At the r2SCAN ΔSCF on HSE06 geometries level, a Zr atom (bonded to 8 O at 2.06 to 2.57 Å; 2.3 Å into the amorphous ZrO2 from the interface) in a stack of a-ZrO$_2$/a-Al$_2$O$_3$ stack (remark: atoms' shifts narrowly missed their lab check; one small model of the interface) shows a core-level Zr 3d binding-energy shift (relative to the mean line inside the amorphous ZrO2) of 0.38 eV.
At the r2SCAN ΔSCF on HSE06 geometries level, a Zr atom (bonded to 7 O at 2.09 to 2.64 Å and 1 H at 2.15 Å; bonded to the added H; 3.6 Å into the orthorhombic Hf0.5Zr0.5O2 from the interface) at interstitial H (charge -1; 4.1 Å into the orthorhombic Hf0.5Zr0.5O2 from the interface) in a stack of Hf$_{0.5}$Zr$_{0.5}$O$_2$ (orthorhombic, (100) orientation) on SiO$_2$ (amorphous) (remark: atoms' shifts narrowly missed their lab check; one small model of the interface; the alloy is an ordered stand-in) shows a core-level Zr 3d binding-energy shift (relative to the mean line inside the orthorhombic Hf0.5Zr0.5O2 without the defect) of -0.25 eV.
According to HSE06 ΔSCF on r2SCAN geometries, F on O's site in ZrSiO4 [I41/amd] (charge +1, atom: Zr with 7 O at 2.04 to 2.30 Å and 1 F at 2.31 Å, 2.3 Å from the defect) (remark: such values missed their lab check, which had only other elements) has a core-level Zr 3d binding-energy shift (relative to the perfect crystal) of 0.55 eV.
At the PBEsol ΔSCF on r2SCAN geometries level, F in an interstitial position adjacent to a Zr atom occupying a Si lattice site in α-quartz silicon(IV) oxide [P3$_2$21] (charge -1, atom: Zr with 4 O at 1.97 to 2.02 Å and 1 F at 2.01 Å, part of the defect) (remark: such values missed their lab check, which had only other elements) shows a core-level Zr 3d binding-energy shift (relative to Zr on Si's site at charge 0) of -1.28 eV.
At the HSE06 ΔSCF on r2SCAN geometries level, a Ta atom occupying a Zr lattice site in monoclinic zirconium(IV) oxide (charge +1, atom: Zr with 7 O at 2.05 to 2.25 Å, 3.9 Å from the defect) (remark: such values missed their lab check, which had only other elements) shows a core-level Zr 3d binding-energy shift (relative to the perfect crystal) of 0.26 eV.
According to HSE06 ΔSCF, a Zr atom (bonded to 7 O at 2.06 to 2.34 Å; 4.1 Å into the orthorhombic Hf0.5Zr0.5O2 from the interface) in a stack of Hf$_{0.5}$Zr$_{0.5}$O$_2$ (orthorhombic, (100) orientation) on Al$_2$O$_3$ (amorphous) (remark: atoms' shifts narrowly missed their lab check; one small model of the interface; the alloy is an ordered stand-in) has a core-level Zr 3d binding-energy shift (relative to the mean line inside the orthorhombic Hf0.5Zr0.5O2) of 0.18 eV.
At the r2SCAN ΔSCF level, a N atom occupying an O lattice site adjacent to a F atom occupying an O lattice site in hafnium zirconate [Pc] (polar orthorhombic phase, Hf and Zr in alternate (001) planes, charge +2, on the O site with 2 Hf at 2.04 to 2.13 Å and 1 Zr at 2.17 Å and the O site with 2 Zr at 2.04 to 2.16 Å and 1 Hf at 2.13 Å, atom: Zr with 5 O at 2.04 to 2.12 Å, 1 N at 2.17 Å and 1 F at 2.38 Å, 2.2 Å from the defect) (remark: such values missed their lab check, which had only other elements) shows a core-level Zr 3d binding-energy shift (relative to the perfect crystal) of 0.11 eV, an initial-state part of the Zr 3d shift (relative to the perfect crystal) of 0.10 eV and a final-state (screening) part of the Zr 3d shift (relative to the perfect crystal) of 0.01 eV.
At the LAK ΔSCF on r2SCAN geometries level, a Zr atom (bonded to 7 O at 2.02 to 2.43 Å; 3.3 Å into the amorphous ZrO2 from the electrode's outer plane) in a stack of sandwich of non-crystalline ZrO$_2$ between TiN(001) slabs (oxygen content raised by 5.2 atoms per nm²) (remark: atoms' shifts narrowly missed their lab check; one small model of the interface; a final state screened by an electron from the metal, up to 1 eV under the poorly screened one; the shift's zero is unsure by a few tenths of an eV) shows a core-level Zr 3d binding-energy shift (relative to the mean line 3 to 5.5 Å from the metal in the amorphous ZrO2) of 0.10 eV.